Computed values

1. wurtzite aluminum nitride in P6_3mc, no. 186, O–vacancy defect pair (O(N)–V(N)), charge +1, spin 1/2, about Cs symmetry, nucleus: Al with 3 N at 1.85 to 1.86 Å and 1 O at 1.90 Å, 3.19 Å from the atom with the most spin: DFT-HSE06 ²⁷Al nuclear quadrupole coupling constant (NQCC) 14.2 MHz, EFG asymmetry parameter η 0.08, atomic spin population (Voronoi partitioning) 0.006 electrons, spin-up minus spin-down s occupation in the atom's PAW sphere 0.001 electrons, p-orbital spin population in the atom's PAW sphere 0.003 electrons, integrated d spin density inside the atomic PAW sphere 0.001 electrons
2. alpha-alumina, P substituting for O, charge 0, spin 1/2, about C2 symmetry, nucleus: Al with 5 O at 1.78 to 2.12 Å and 1 P at 2.12 Å, 2.12 Å from the atom with the most spin, mean of 2 alike: DD-PBE0 on HSE06 geometries ²⁷Al nuclear quadrupole coupling constant (NQCC) -18.1 MHz, atomic spin population (Voronoi partitioning) 0.004 electrons